Calculated properties

TlPb2Br5 [I4/mcm]; r2SCAN+rVV10; Br 4p orbital occupancy per atom: 5.4; DOS-weighted average of E − E_VBM over occupied Br 4p states: -1.48 eV
Li3(NH3)12AsSe4 [I-43m]; r2SCAN+rVV10; As 4s orbital occupancy per atom: 1.5; DOS-weighted average of E − E_VBM over occupied As 4s states: -11.97 eV; As 4p orbital occupancy per atom: 2.9; DOS-weighted average of E − E_VBM over occupied As 4p states: -5.32 eV; N 2p orbital occupancy per atom: 4.4; DOS-weighted average of E − E_VBM over occupied N 2p states: -5.58 eV